DFT results

Ag was studied in DFT (PBEsol), where its phonon-limited resistivity at 300 K equals 1.6 μΩ cm. In the lab, it shows a resistivity of 1.6 μΩ cm (bulk).
Ga3B2P5 (Imm2) was studied in DFT (PBEsol), where its bulk modulus equals 107 GPa.
Ge11C (P3m1) was studied in HSEsol, where its volume equals 20.5 Å³ per atom.
Within DFT (r2SCAN), Ag2Au2SnPbO4 (C2) (-0.5% (001) biaxial strain) (remark: without LO-TO splitting) is found to have a highest zone-center phonon of 554 cm⁻¹.
SrAu4P2 (R-3m) was studied in DFT-LDA (remark: doubtful: it includes the strain energy of another functional's geometry), where its formation energy equals -0.28 eV per atom.
LiAgPbSnS2Se2 (P1) was studied in DFT (PBEsol), where its bulk modulus equals 32 GPa.
Within hybrid DFT (HSE06), BaSr2SnN (P4/mmm) is found to have a formation energy of -0.56 eV per atom.
Within DFT (PBEsol), In5AlN3As3 (P3m1) is found to have a density of states within about 0.4 eV of the Fermi level of 0.114 states/eV per atom, a shear modulus (Hill average) of 31.55 GPa, a Young's modulus (Hill average) of 83.83 GPa, an elastic constant C11 of 126.6 GPa, an elastic constant C12 of 56.98 GPa and an elastic constant C13 of 52.45 GPa.
Ta6CN5 (R32) was studied in r2SCAN+rVV10, where its density of states within about 0.4 eV of the Fermi level equals 0.311 states/eV per atom.
Within vdW-DF-C09, MoRuAu (Fmm2) is found to have a density of states within about 0.4 eV of the Fermi level of 0.806 states/eV per atom.
MnNb2Rh3 (P4/mmm) was studied in SevenNet-l3i5 (machine-learned potential) (remark: not the ground state; doubtful: it relaxed to a cell whose proportions differ from the given one's by over 8%), where its shear modulus (Hill average) equals 35.19 GPa, its Young's modulus (Hill average) equals 98.42 GPa, its elastic constant C11 equals 244.8 GPa, its elastic constant C12 equals 72.18 GPa, its elastic constant C13 equals 153.1 GPa and its elastic constant C33 equals 242.9 GPa.
Within DFT (PBEsol), ordered TiGe0.5Si0.5 (Amm2) is found to have a bulk modulus of 117 GPa.
Within r2SCAN+D3(BJ), IrSnSe4 (C2/m) (-1.6% biaxial strain in the (100) plane) is found to have a density of states within about 0.2 eV of the Fermi level of 0.639 states/eV per atom, an energy relative to the unstrained cell of 6.108 meV/atom and a mean in-plane stress, positive in tension of -2.601 GPa.
Ba2LaTaO6 (C2/m) was studied in hybrid DFT (HSE06), where its lattice constant a equals 10.51 Å, its lattice constant b equals 6.088 Å, its lattice constant c equals 6.148 Å, its density equals 7.125 g/cm³, its mean distance to the nearest neighbour equals 2.176 Å and its β of the conventional cell equals 125.1 °.
Cd3Hg2SSe4 (R3m) was studied in hybrid DFT (HSE06), where its volume equals 28.5 Å³ per atom.
Cu3Sn4 (C2/m) (+1.12% shear, axes [100] and [010]) was studied in DFT (r2SCAN), where its mean distance to the nearest neighbour equals 2.666 Å, its shortest distance from Cu to its first shell of neighbours equals 2.647 Å and its longest distance from Cu to its first shell of neighbours equals 2.837 Å.